Simulation summary

Calculations on H2 adsorbed on AlN(0001), with NH2 on three in four of the top Al atoms and NH3 on the rest, carrying the product of Ru(C6H6)(chd) → Ru(C6H6)* + chd (1.00 nm² cell) with optB88-vdW//r²SCAN+rVV10 (remark: not checked against measurements; its electronic state is in doubt; the polar slab has an unscreened field; the precursor's own reaction is doubtful; the reference surface relaxed to a lower form) yield a molecular adsorption energy (negative if bound) of -0.09 eV.
Calculations on tricarbonyl(trimethylenemethane)ruthenium adsorbed on a full inhibitor layer of 3-hexyne (bound by hexyne + H* → C6H11*; 2.8 per nm²), less one molecule per cell, on wurtzite-structure (B4) CoO(0001) with 5.7 bridging OH per nm², standing in for the native oxide of cobalt (A = 1.40 nm² per cell) with optB88-vdW//r²SCAN+rVV10 (remark: not checked against measurements; this method nearly closes the oxide's gap) yield a molecular adsorption energy (negative if bound) of -0.80 eV.
With ωB97M-V//r²SCAN+rVV10, we obtain for tricarbonyl(trimethylenemethane)ruthenium adsorbed on OCH3-terminated α-cristobalite SiO2(101) (4.9 OCH3/nm²) (A = 1.63 nm² per cell) (remark: not checked against measurements) a molecular adsorption energy (negative if bound) of -0.56 eV.
With r²SCAN+rVV10, we obtain for MoCl5 adsorbed on a full inhibitor layer of (dimethylamino)trimethylsilane (bound by SiMe3(NMe2) + H* → SiC3H9* + C2H7N; 2.7 per nm²) on amorphous MoO3 with an OH density of 4.1 nm⁻², as a model of native Mo oxide (A = 1.46 nm² per cell) (remark: not checked against measurements; a surface atom is drawn up, over an unknown barrier; one patch of a glass that a learned potential made) a molecular adsorption energy (negative if bound) of -0.71 eV.
With rev-vdW-DF2//r²SCAN+rVV10, we obtain for bis(cyclopentadienyl)dihydridomolybdenum adsorbed on amorphous HfO2 surface with an OH density of 6.7 nm⁻² (A = 1.19 nm² per cell) (remark: not checked against measurements; one patch of a glass that a learned potential made) a molecular adsorption energy (negative if bound) of -1.09 eV.
With optB88-vdW//r²SCAN+rVV10, we obtain for bis(acetylacetonato)dioxomolybdenum adsorbed on a full inhibitor layer of butanethiol (bound by BuSH → C4H9S* + ½ H2; 6.1 per nm²), less one molecule per cell, on clean W(110) surface (A = 1.48 nm² per cell) (remark: not checked against measurements; the reference layer relaxed to a lower form) a molecular adsorption energy (negative if bound) of -1.14 eV.
With rev-vdW-DF2//r²SCAN+rVV10, we obtain for tris(cyclopentadienyl)lanthanum adsorbed on a full inhibitor layer of aniline (bound by aniline → C6H6N* + ½ H2; 4.5 per nm²), less one molecule per cell, on clean TiN(100) (A = 1.78 nm² per cell) (remark: not checked against measurements) a molecular adsorption energy (negative if bound) of -0.85 eV.
With r²SCAN+rVV10, we obtain for tricarbonyl(trimethylenemethane)ruthenium adsorbed on a full inhibitor layer of 1,2,4-triazole (bound by triazole → C2H2N3* + ½ H2; 5.4 per nm²) on clean Cu(111) surface (A = 1.48 nm² per cell) (remark: not checked against measurements) a molecular adsorption energy (negative if bound) of -0.46 eV.
With optB88-vdW//r²SCAN+rVV10, we obtain for MoCl5 adsorbed on a full inhibitor layer of aniline (bound by aniline → aniline*; 0.9 per nm²) on F-terminated amorphous Al2O3 (7.2 F nm⁻²) (A = 1.11 nm² per cell) (remark: not checked against measurements; includes a rearrangement of the surface; one patch of a glass that a learned potential made; the slab has a lower form) a molecular adsorption energy (negative if bound) of -1.07 eV.
With optB88-vdW//r²SCAN+rVV10, we obtain for bis(ethylcyclopentadienyl)ruthenium adsorbed on a full inhibitor layer of butylphosphonic acid (bound by BuPO3H2 + OH* → PC4H10O3* + H2O; 3.8 per nm²) on disordered RuO2 layer on Ru(0001), with 3.8 OH per nm² (a model of ruthenium's native oxide) (A = 1.57 nm² per cell) (remark: not checked against measurements; its electronic state is in doubt; one patch of a glass that a learned potential made) a molecular adsorption energy (negative if bound) of -1.12 eV.
Calculations on HfCl4 adsorbed on a full inhibitor layer of butanethiol (bound by BuSH + OH* → C4H9S* + H2O; 5.8 per nm²) on hydroxylated hexagonal La2O3(0001), with 10.0 OH per nm² (1.20 nm² cell) with ωB97M-V//r²SCAN+rVV10 (remark: not checked against measurements; the slab has a lower form; the surface has many forms, and lower ones may exist) yield a molecular adsorption energy (negative if bound) of -0.39 eV.
With r²SCAN+rVV10, we obtain for HfCl4 adsorbed on a full inhibitor layer of butanethiol (bound by BuSH → C4H9S* + ½ H2; 5.7 per nm²), less one molecule per cell, on clean Ir(111) surface (A = 1.59 nm² per cell) (remark: not checked against measurements) a molecular adsorption energy (negative if bound) of -1.06 eV.